First-principles data

## BaCu2As4 [No. 70], (133) face
r2SCAN results
γ_surf: 0.51 J/m2

## BaSn3 [P63/mmc]
linear response in PBEsol results
electron-phonon coupling strength: 0.62

## Zr3O [No. 167]
r2SCAN results
calculated bandgap: 0.00 eV

## CaCuCd2 [No. 63], (112) face
r2SCAN results
γ_surf: 0.86 J/m2

## SmAgIn2 [No. 139]
r2SCAN results
B_0: 67 GPa

## Zn2TeSe [No. 115]
HSEsol results
remark: without LO-TO splitting
highest-frequency Γ mode without LO–TO splitting: 198 cm-1

## BaAuIn2Sn [No. 107]
r²SCAN+rVV10, with independent particles results
k_film(193 nm): 1.71
Re(ñ) of the film at 193 nm: 0.78

## Zn3BeO4 [No. 121]
r²SCAN, for one domain at 0 K results
absolute c-axis piezoelectric strain coefficient d_33: 0.0 pC/N

## OsSbSe [No. 14]
r²SCAN+rVV10 results
B_0: 152 GPa

## Ag2ZnGeTe4 [No. 82], (110) face
r2SCAN results
γ_surf: 0.42 J/m2

## Sr5Ge2Bi [No. 140]
r2SCAN results
ρ: 4.79 g/cm3
E_compound − E_competing phases: -10 meV/atom
atomisation energy per atom: 3.21 eV atom⁻¹
total DOS at the Fermi energy: 0.04 per eV per atom

## Sr4MoO6 [No. 167]
HSE06 results
calculated bandgap: 1.79 eV